Computed values

At the PBE+D3(BJ) level, Se5 Te3 W4 in P3m1 (-1.5% uniaxial strain along [1-100]) shows a mean transverse strain of 0.258 %.